At the r²SCAN level, Zn2HgMgTeSe3 (Cm, #8) (under biaxial strain of +3% in the (001) plane, other dimensions fixed) shows a mean electron effective mass of 0.11 electron masses.

At the rVV10 level, C18H4Cl4As4S4 (P-1) (at 0.5 GPa) shows a volume of 15.4 Å³ per atom.

According to r²SCAN, Cd3LiKO4 (Cm, #8) has a mean electron effective mass of 0.27 electron masses.

At the GGA-PBEsol level, Cd2SbPO6 (Cmcm, #63) (remark: doubtful) shows a hole mass (harmonic mean over directions) of 2.201 m_e.

According to GGA-PBEsol, Nb2TaTi3GeSi2 (Ima2, #46) has a calculated band gap of 0.00 eV.

At the GGA-PBEsol level, Ga2NiAu (P3m1, #156) shows a volume of 15.0 Å³ per atom.

According to r²SCAN, BaRhIrSi2 (I-4m2) has a formation energy of -0.93 eV per atom.

According to r²SCAN, ordered Cd0.5Hg0.5Se (R-3m, #166) has a volume of 23.4 Å³ per atom.

At the r²SCAN level, RuCoPbO6 (P312) shows a net magnetic moment of 0.13 μB per atom.

According to sX-LDA, VRb2Cl2Br4 (I4/mmm, #139) (parallel spin alignment) has a largest spin moment on one atom of 1.294 μB.

According to r2SCAN+rVV10, PtHfS3Te (P3m1, #156) has a hole mass (harmonic mean over directions) of 1.599 m_e and a median energy of the optical transitions of 3.127 eV.

According to PET-OMat-S (machine-learned potential), TaFeNi2 (P4/mmm) has an elastic Debye temperature of 424.1 K.

According to r²SCAN, LuTaS4 (P2/c) has a hole mass (harmonic mean over directions) of 0.477 m_e and a median energy of the optical transitions of 4.304 eV.

At the r2SCAN+rVV10 level, CuPt6Zr (P4/mmm, #123) shows a density of states within about 0.2 eV of the Fermi level of 0.828 states/eV per atom.

Measurements on SiC (α, P63mc) at ambient pressure find an electron mass of 0.6 m_e (averaged effective mass). According to revTPSS, 21R-SiC (under 8 GPa) has a mean electron effective mass of 0.48 electron masses.

According to MS-B86bl, CdSbO2F (P21/m) (+2% uniaxial strain along [010], other dimensions held) has a calculated band gap of 2.31 eV.